Formula; System; Method; Remark; Quadrupole coupling C_Q of ¹⁷O [MHz]
non-crystalline InGaZnO4 formed by cooling at 270 kelvin per picosecond; O atom (bonded to 2 In, 1 Ga and 1 Zn at 1.85 to 2.27 Å), defect-free quenched configuration #3; HSE06 on r²SCAN geometries; "such values missed their lab check; a learned potential made the glass"; -2.27